Simulation summary

Task: estimate the DFT-r2SCAN result for cubic cobalt digermanide (CoGe2) (Fm-3m, cubic).
Answer: total EPC strength λ 0.544 and electron MFP at room temperature 5.654 nm

Task: estimate the AM05+SOC result for cubic CsSrIrH6 (F-43m, cubic).
Answer: theoretical direct gap Eg,dir 2.770 eV

Task: estimate the DFT-HSE06 result for cubic HgLaScCd (F-43m, cubic) (remark: without LO-TO splitting).
Answer: highest optical phonon frequency at Γ 141 cm⁻¹

Task: estimate the PET-MAD-S 1.6 (machine-learned potential) result for PbLaS2F (P4/nmm) (on the lattice of BaLaS2F).
Answer: frequency of the lowest Γ-point optical mode (negative values denote imaginary frequencies) -60.69 cm⁻¹

Q: What does HSE06+D3 give for HgI2Br (P1)?
A: The D_calc is 5.316 g/cm3, the mean nearest-neighbour distance is 2.564 angstrom, the unit-cell parameter a is 7.248 angstrom, the b lattice parameter is 7.250 angstrom, the c is 7.969 angstrom and the mean nearest-neighbor distance dNN(Br) is 2.462 angstrom.

Task: estimate the r²SCAN+D3(BJ) result for tetragonal Cs2NaAsBr5Cl (I4mm, tetragonal) (remark: doubtful: it includes the strain energy of another functional's geometry).
Answer: heat of formation -1.61 eV per atom

Q: What does rVV10 give for trigonal TaMo2S2Se4 (P3m1, trigonal)?
A: The V/N is 20.8 Å³ per atom.

Task: estimate the DFT-r2SCAN result for hexagonal Si3N (P6_322, hexagonal).
Answer: heat of formation 0.90 eV per atom

Q: What does DFT-PBEsol give for rocksalt indium nitride (uniaxial strain ε = +3% along [110])?
A: The DOS within ~0.2 eV of EF is 0.043 states/eV per atom, the strain energy per atom is 8.863 meV per atom and the uniaxial stress (tension positive) is 7.362 GPa.

Q: What does PET-OMAD-S (machine-learned potential) give for cubic Li3Sn (Fm-3m, cubic) (3 GPa) (remark: without LO-TO splitting)?
A: The highest optical phonon frequency at Γ is 392 cm⁻¹.

Task: estimate the DFT-r2SCAN result for Mn2CoZn (P4mm) (+1.5% biaxial strain in the (100) plane).
Answer: theoretical energy band gap 0.00 eV

Task: estimate the DFT-r2SCAN result for monoclinic Ca2AgInS4 (Cm, monoclinic).
Answer: average electron effective mass 0.24 m_e

Task: estimate the DFT-HSE06 result for hexagonal Sn2PbSi (P-6m2, hexagonal) (remark: without LO-TO splitting).
Answer: highest optical phonon frequency at Γ 411 cm⁻¹

Q: What does vdW-DF give for tetragonal LaGa4 (I4/mmm, tetragonal)?
A: The theoretical energy band gap is 0.00 eV.

Q: What does SG4 give for tetragonal ZrMoN (P4/nmm, tetragonal)?
A: The V/N is 13.2 Å³ per atom.

Task: estimate the GFN1-xTB (tight binding) result for SiC (Cmmm) (-0.8% biaxial strain in the (001) plane).
Answer: strain energy per atom 1.477 meV per atom and average in-plane stress (σxx + σyy)/2 (tensile > 0) -1.954 GPa